Calculated properties

crystal; space group; method; result
C12H14N4O2; P2_1/c, No. 14; r2SCAN+rVV10; "shortest C–H bond length 1.08 Å; shortest C–O bond length 1.22 Å; shortest C–N bond length 1.33 Å"
B4Co4Sr; P4_2/n, No. 86; r2SCAN; "B–B nearest-neighbor distance 1.79 Å; shortest Co–B bond length 1.98 Å; shortest Sr–B bond length 2.79 Å"
C4H14N2O10Te2V2; P2_1/c, No. 14; r2SCAN+U+rVV10; "shortest N–H bond length 1.03 Å; shortest H–C bond length 1.09 Å; shortest V–O bond length 1.63 Å; shortest H–O bond length 1.78 Å; shortest O–Te bond length 1.90 Å"
In2Ti3Zn2; Cmmm, No. 65; r2SCAN; "Zn–Zn nearest-neighbor distance 2.45 Å; shortest Zn–In bond length 2.68 Å; shortest Ti–Zn bond length 2.79 Å; Ti–Ti nearest-neighbor distance 2.97 Å"
BaInNi5P2; P4/mmm, No. 123; r2SCAN; "shortest Ni–P bond length 2.18 Å; shortest Ni–In bond length 2.60 Å; shortest Ba–P bond length 3.42 Å"
Hf2NiSi; P2_1/m, No. 11; r2SCAN; "shortest Ni–Si bond length 2.34 Å; shortest Hf–Ni bond length 2.64 Å"
Sc2RuAg; P4/mmm; r2SCAN; "shortest Sc–Ru bond length 2.76 Å; shortest Sc–Ag bond length 2.99 Å"
Cs3B3O4(OH)4·2H2O; Cmc2_1, No. 36; r2SCAN; "shortest H–O bond length 0.97 Å; shortest B–O bond length 1.36 Å; shortest Cs–O bond length 2.88 Å"
CsTlHgCl6; P312; r2SCAN+rVV10; "shortest Tl–Cl bond length 2.61 Å; shortest Hg–Cl bond length 2.67 Å; shortest Cs–Cl bond length 3.43 Å"
BaCl8Pu2; Cm, No. 8; r2SCAN+U; "shortest Pu–Cl bond length 2.83 Å; shortest Ba–Cl bond length 3.17 Å"
Mn24Ti5; I-43m, No. 217; r2SCAN; "Mn–Mn nearest-neighbor distance 2.38 Å; shortest Ti–Mn bond length 2.72 Å"
AcCa2NaS4; P2/m, No. 10; r2SCAN+rVV10; "shortest Ca–S bond length 2.83 Å; shortest Na–S bond length 2.91 Å; shortest Ac–S bond length 2.94 Å"
Y3Cu4In7; C2/m; r2SCAN; "shortest Cu–In bond length 2.55 Å; Cu–Cu nearest-neighbor distance 2.56 Å; In–In nearest-neighbor distance 2.85 Å; shortest Y–Cu bond length 3.13 Å; shortest Y–In bond length 3.14 Å"
AgCu2KTe2; C2/m, No. 12; r2SCAN+rVV10; "Cu–Cu nearest-neighbor distance 2.54 Å; shortest Cu–Te bond length 2.59 Å; shortest Ag–Cu bond length 2.68 Å; shortest K–Te bond length 3.53 Å"
ISb5Sr8; I-4, No. 82; r2SCAN+rVV10; "shortest Sr–Sb bond length 3.26 Å; shortest Sr–I bond length 3.46 Å"
Bi2Cs2PuS6; C2/m, No. 12; r2SCAN+rVV10; "shortest Pu–S bond length 2.70 Å; shortest Bi–S bond length 2.82 Å; shortest Cs–S bond length 3.47 Å"
InNb2Ta; P4/mmm, No. 123; r2SCAN; "shortest Ta–Nb bond length 2.84 Å; shortest Nb–In bond length 2.97 Å"
Mo2TaTi6; C2/m, No. 12; r2SCAN; "shortest Ti–Mo bond length 2.66 Å; shortest Ta–Mo bond length 2.74 Å"
CeV3(BO3)4; R32; r2SCAN+U; "shortest B–O bond length 1.37 Å; shortest V–O bond length 1.98 Å; shortest Ce–O bond length 2.43 Å"
Fe3NiSb4; P2/m; r2SCAN; "Fe–Fe nearest-neighbor distance 2.55 Å; shortest Fe–Ni bond length 2.55 Å; shortest Ni–Sb bond length 2.64 Å; shortest Fe–Sb bond length 2.66 Å"
Zn4Al; R-3m; r2SCAN; "Zn–Zn nearest-neighbor distance 2.70 Å; shortest Zn–Al bond length 2.76 Å"
F8K2PbSr; P2/m, No. 10; r2SCAN; "shortest Pb–F bond length 2.12 Å; shortest Sr–F bond length 2.42 Å; shortest K–F bond length 2.58 Å"
C10H15ClN4OSZn; P-1, No. 2; r2SCAN+rVV10; shortest Zn–Cl bond length 2.28 Å
TiCr3Ni12; P4/mmm; r2SCAN; "shortest Cr–Ni bond length 2.48 Å; Ni–Ni nearest-neighbor distance 2.49 Å; shortest Ti–Ni bond length 2.50 Å"
Rb2PbCuF6; I4/m; r2SCAN; "shortest Cu–F bond length 1.92 Å; shortest Pb–F bond length 2.39 Å; shortest Rb–F bond length 2.93 Å"
C10H12N4O4; P2_1, No. 4; r2SCAN+rVV10; "shortest H–O bond length 0.99 Å; shortest H–N bond length 1.04 Å; shortest C–H bond length 1.08 Å; shortest C–O bond length 1.23 Å; shortest C–N bond length 1.31 Å"
Zr3Ir2Zn3; P-62m; r2SCAN; "shortest Zr–Ir bond length 2.71 Å; Zn–Zn nearest-neighbor distance 2.74 Å"
B4Ca2Co2Ir3; Fmmm, No. 69; r2SCAN; "shortest Co–B bond length 1.99 Å; shortest Ir–B bond length 2.17 Å; shortest Ca–B bond length 2.83 Å"
Cu2PdZn6; P-62m, No. 189; r2SCAN; "shortest Cu–Zn bond length 2.51 Å; shortest Pd–Zn bond length 2.61 Å"
ScHf4Zr4; I4/mmm; r2SCAN; "Hf–Hf nearest-neighbor distance 3.10 Å; Zr–Zr nearest-neighbor distance 3.14 Å; shortest Sc–Zr bond length 3.21 Å"
ClPSe3; P2_1, No. 4; r2SCAN+rVV10; "shortest P–Cl bond length 2.06 Å; shortest P–Se bond length 2.07 Å"
BaI4Pb; C2/m, No. 12; r2SCAN+rVV10; "shortest Pb–I bond length 3.22 Å; shortest Ba–I bond length 3.41 Å"